DFT results

- cubic MgZn3Se4 (P-43m, cubic), molybdenum interstitial defect, ordered phase of the alloy: HSE06 (remark: a lower state may be missing; this method missed its lab check on levels) zero-phonon line for hole capture in charge state +1 1.53 eV, Franck–Condon relaxation energy on hole trapping by the +1 charge state 0.32 eV, avg. phonon energy (h⁺ capture at q = +1) 25 meV, Huang–Rhys factor (lower bound) for hole capture in the +1 charge state 12.9, classical barrier height Eb for nonradiative h⁺ capture at q = +1 1.16 eV, vertical emission energy for radiative hole capture by the +1 state 1.21 eV
- rhombohedral YOF (R-3m, rhombohedral), vanadium substitutional on yttrium: r2SCAN with HSE06 band edges (remark: this method missed its lab check on levels) zero-phonon line for electron capture in charge state +1 3.46 eV, E_rel (e⁻ capture at q = +1) 1.52 eV, average vibrational quantum for electron capture by a centre of charge +1 73 meV, lower-bound Huang-Rhys factor for capture of an electron by the defect with charge +1 20.8, classical electron capture barrier for charge state +1 0.62 eV, emission linewidth at 300 K for electron capture by the +1 charge state 0.83 eV
- HfZrO4 (Cmmm, orthorhombic), scandium substitutional on zirconium: DD-RSH-CAM (remark: this method missed its lab check on levels) zero-phonon line for electron capture in charge state 0 5.13 eV, E_rel (e⁻ capture at q = 0) 1.64 eV, average vibrational quantum for electron capture by a centre of charge 0 50 meV, lower-bound Huang-Rhys factor for capture of an electron by the defect with charge 0 32.8, classical electron capture barrier for charge state 0 1.85 eV, PL peak position for radiative electron capture by the 0 charge state 3.49 eV
- rhombohedral LaAlO3 (R-3c, rhombohedral), nitrogen interstitial defect: r2SCAN with HSE06 band edges (remark: a lower state may be missing) zero-phonon line for electron capture in charge state 0 2.67 eV, E_rel (e⁻ capture at q = 0) 1.15 eV, average vibrational quantum for electron capture by a centre of charge 0 82 meV, lower-bound Huang-Rhys factor for capture of an electron by the defect with charge 0 14.0, classical electron capture barrier for charge state 0 0.50 eV, emission linewidth at 300 K for electron capture by the 0 charge state 0.76 eV
- ferroelectric LiTaO3 (R3c), Pd on Ta's site: DD-RSH-CAM (remark: a charge may not be stable) zero-phonon line for hole capture in charge state -2 3.51 eV, Franck–Condon relaxation energy on hole trapping by the -2 charge state 1.28 eV, avg. phonon energy (h⁺ capture at q = -2) 81 meV, Huang–Rhys factor (lower bound) for hole capture in the -2 charge state 15.7, classical barrier height Eb for nonradiative h⁺ capture at q = -2 0.97 eV, vertical emission energy for radiative hole capture by the -2 state 2.23 eV
- ZrSiO4 (I41/amd), Cu on Si's site: DD-RSH-CAM (remark: this method missed its lab check on levels) zero-phonon line for electron capture in charge state -1 4.91 eV, E_rel (e⁻ capture at q = -1) 1.32 eV, average vibrational quantum for electron capture by a centre of charge -1 93 meV, lower-bound Huang-Rhys factor for capture of an electron by the defect with charge -1 14.1, classical electron capture barrier for charge state -1 2.44 eV, PL peak position for radiative electron capture by the -1 charge state 3.59 eV
- triclinic Ge4Se3S (P-1, triclinic), titanium interstitial defect, ordered phase of the alloy: r2SCAN+rVV10 with HSE06 band edges (remark: a lower state may be missing) zero-phonon line for hole capture in charge state 0 0.83 eV, Franck–Condon relaxation energy on hole trapping by the 0 charge state 0.17 eV, avg. phonon energy (h⁺ capture at q = 0) 21 meV, Huang–Rhys factor (lower bound) for hole capture in the 0 charge state 8.1, classical barrier height Eb for nonradiative h⁺ capture at q = 0 0.67 eV, free-to-bound emission linewidth at 300 K (hole capture in charge state 0) 0.22 eV
- CuAu-ordered GaAlAs2, iridium substitutional on gallium, ordered phase of the alloy: r2SCAN with HSE06 band edges zero-phonon line for hole capture in charge state -1 1.08 eV, Franck–Condon relaxation energy on hole trapping by the -1 charge state 0.13 eV, avg. phonon energy (h⁺ capture at q = -1) 29 meV, Huang–Rhys factor (lower bound) for hole capture in the -1 charge state 4.4, classical barrier height Eb for nonradiative h⁺ capture at q = -1 1.76 eV, free-to-bound emission linewidth at 300 K (hole capture in charge state -1) 0.20 eV
- cubic Ga3AlP4 (P-43m, cubic), rhenium substitutional on gallium, ordered phase of the alloy: HSE06 zero-phonon line for electron capture in charge state +1 1.70 eV, E_rel (e⁻ capture at q = +1) 0.10 eV, PL peak position for radiative electron capture by the +1 charge state 1.60 eV, emission linewidth at 300 K for electron capture by the +1 charge state 0.17 eV
- ZnSe, bismuth substitutional on zinc: r2SCAN with HSE06 band edges + a polaron self-interaction correction zero-phonon line for hole capture in charge state 0 1.91 eV, Franck–Condon relaxation energy on hole trapping by the 0 charge state 0.56 eV, avg. phonon energy (h⁺ capture at q = 0) 14 meV, Huang–Rhys factor (lower bound) for hole capture in the 0 charge state 40.5, classical barrier height Eb for nonradiative h⁺ capture at q = 0 0.80 eV, free-to-bound emission linewidth at 300 K (hole capture in charge state 0) 0.41 eV
- α-SnO (P4/nmm, tetragonal), ruthenium interstitial defect: HSE06 (remark: an unsure finite-size correction; a lower state may be missing; a charge may not be stable; this method missed its lab check on levels) zero-phonon line for hole capture in charge state +1 0.18 eV, Franck–Condon relaxation energy on hole trapping by the +1 charge state 0.52 eV, classical barrier height Eb for nonradiative h⁺ capture at q = +1 0.05 eV
- luzonite Ga3AlAs4, nickel substitutional on aluminum, ordered phase of the alloy: HSE06 (remark: a charge may not be stable; this method missed its lab check on levels) zero-phonon line for hole capture in charge state -2 1.42 eV, Franck–Condon relaxation energy on hole trapping by the -2 charge state 0.18 eV, avg. phonon energy (h⁺ capture at q = -2) 20 meV, Huang–Rhys factor (lower bound) for hole capture in the -2 charge state 9.2, classical barrier height Eb for nonradiative h⁺ capture at q = -2 2.08 eV, vertical emission energy for radiative hole capture by the -2 state 1.24 eV
- MgZnSe2 (P-4m2), K on Zn's site, an ordered alloy: r2SCAN+rVV10 with HSE06 band edges + a polaron self-interaction correction (remark: this method missed its lab check on levels) zero-phonon line for electron capture in charge state 0 2.02 eV, E_rel (e⁻ capture at q = 0) 0.39 eV, average vibrational quantum for electron capture by a centre of charge 0 28 meV, lower-bound Huang-Rhys factor for capture of an electron by the defect with charge 0 14.3, classical electron capture barrier for charge state 0 1.67 eV, emission linewidth at 300 K for electron capture by the 0 charge state 0.35 eV
- alpha-As2Se3, palladium substitutional on arsenic, 4e Wyckoff site, 3 Se neighbours, mean distance 2.42 Å: HSE06 zero-phonon line for hole capture in charge state -1 1.02 eV, Franck–Condon relaxation energy on hole trapping by the -1 charge state 0.41 eV, avg. phonon energy (h⁺ capture at q = -1) 16 meV, Huang–Rhys factor (lower bound) for hole capture in the -1 charge state 26.2, classical barrier height Eb for nonradiative h⁺ capture at q = -1 0.23 eV, vertical emission energy for radiative hole capture by the -1 state 0.61 eV
- cubic Ga7AlAs8 (F-43m, cubic), iron substitutional on aluminum, ordered phase of the alloy: r2SCAN with HSE06 band edges (remark: this method missed its lab check on levels) zero-phonon line for electron capture in charge state 0 0.76 eV, E_rel (e⁻ capture at q = 0) 0.09 eV, emission linewidth at 300 K for electron capture by the 0 charge state 0.16 eV
- cubic Zn4SeS3 (P-43m, cubic), rhenium substitutional on zinc, ordered phase of the alloy: HSE06 zero-phonon line for electron capture in charge state +2 2.36 eV, E_rel (e⁻ capture at q = +2) 0.27 eV, average vibrational quantum for electron capture by a centre of charge +2 30 meV, lower-bound Huang-Rhys factor for capture of an electron by the defect with charge +2 9.0, classical electron capture barrier for charge state +2 3.97 eV, PL peak position for radiative electron capture by the +2 charge state 2.08 eV